NaLiSn4As4 (P2/m) (biaxial ε_∥ = -1.6%, (001) plane) was studied in r²SCAN, where its largest As–ligand distance in the first coordination shell equals 3.004 angstrom and its out-of-plane strain ε_⊥ for the (001) orientation equals 0.935 %.
Within GGA-PBEsol, Zr10CrSb5 (I422) (+1% uniaxial strain along [110]) is found to have a V/N of 21.1 Å3/atom.
ordered Sn0.5Ge0.5Pb3 (P-42m) (biaxial ε_∥ = +0.75%, (001) plane) was studied in PET-MAD-S 1.6 (machine-learned potential), where its E_strained − E_unstrained equals 0.558 meV per atom and its mean in-plane stress (negative in compression) equals 0.312 GPa.
Zr2HfN3 (P-3m1) was studied in rev-vdW-DF2, where its V/N equals 11.8 Å3/atom.
Within PET-OMat-S+D3(BJ) (machine-learned potential), ordered MgTe0.75S0.25 (Cm) is found to have a K_0 of 40 GPa.
Within LDA, RuPdNi2Ge4 (Pm) (biaxial ε_∥ = +2.25%, (100) plane) is found to have a theoretical bandgap of 0.00 eV.
Within PET-OMAD-S (machine-learned potential), ZnHgAsBr (R3m) is found to have a lowest optical-branch frequency at the BZ center (negative for an imaginary mode) of 15.18 cm^-1.
Within GGA-PBEsol, YScN2 (C2/m) (-0.8% [100] uniaxial strain) is found to have a largest Y–ligand distance in the first coordination shell of 2.427 angstrom and a ⟨ε_⊥⟩ of 0.167 %.
Within GGA-PBEsol, Y3Ru (Pnma) (-1% biaxial strain in the (001) plane) is found to have an E_strained − E_unstrained of 1.867 meV per atom and a mean in-plane stress (negative in compression) of -1.109 GPa.
HfTi2Nb3N6 (C2/m) (-2% uniaxial strain along [001]) was studied in SevenNet-0 (machine-learned potential), where its E_strained − E_unstrained equals 2.505 meV per atom and its stress along the uniaxial loading direction (positive for tension) equals -3.500 GPa.
CuP2BiSe6 (P-31c) (+0.75% [11-20] uniaxial strain) was studied in PBE+D3(BJ), where its ⟨ε_⊥⟩ equals -0.259 %.
Within PET-OMAD-S (machine-learned potential), CsKMgTe2 (P-4m2) is found to have a stiffness matrix element C44 of 5.88 GPa, a polycrystalline Poisson's ratio ν (Hill average) of 0.341, a longitudinal wave speed c_L in a polycrystal of 2.879 km/s, a polycrystalline shear wave velocity of 1.415 km/s and a Debye temperature from elastic constants of 137.6 K.
Within GGA-PBE, HfWSiC (Pmmm) is found to have an E_f of 0.37 eV atom⁻¹.
Within MEAM (force field), aluminum nitride (biaxial ε_∥ = +0.75%, (0001) plane) is found to have an E_strained − E_unstrained of 1.274 meV per atom and a mean in-plane stress (negative in compression) of 2.569 GPa.
AlB2N3 (Amm2) was studied in MACE-MPA-0 (machine-learned potential) (remark: doubtful: it includes the strain energy of another functional's geometry), where its E_f equals -0.99 eV atom⁻¹.
ordered Ge1.5Si1.5N4 (Imm2) was studied in GGA-PBE, where its hole conductivity effective mass (directional harmonic mean) equals 0.766 m_e.
A sheet of MgBr2 was studied in LDA, where its electron affinity (EA) equals 2.29 eV.
Within GGA-PBEsol, HfMn3Fe3Ge6 (P2) (+1% uniaxial strain along [100]) is found to have a lattice parameter a of 5.017 angstrom, a b-axis lattice constant of 7.964 angstrom, a unit-cell parameter c of 4.988 angstrom, a ρ of 9.093 g/cm^3, a mean nearest-neighbour distance of 2.487 angstrom and a shortest bond length from Ge to its first coordination sphere of 2.449 angstrom.
Within LDA, MoHfC2 (P-3m1) is found to have an average DOS within approximately ±0.2 eV of the Fermi level of 0.411 states/eV per atom and a Fermi velocity averaged over the Fermi surface of 3.297 10⁵ m/s.
Within HSEsol, HgMgSeTe (Pmm2) is found to have a theoretical bandgap of 1.02 eV.
Sr2Cu2CoO5 (C2) was studied in r²SCAN, where its maximum local spin moment equals 2.150 μB.
Within HSE06@PBE, NaLiTa2O6 (P4/mmm) is found to have a theoretical minimum direct energy gap of 4.149 eV.
Within HSE06@PBE, ordered GaSe0.5S0.5 (P3m1) (+1% [1-100] uniaxial strain) is found to have a theoretical minimum direct energy gap of 1.778 eV.
Mn6InGaC2 (P4/mmm) was studied in WC, where its net magnetic moment μ equals 1.02 Bohr magnetons per atom.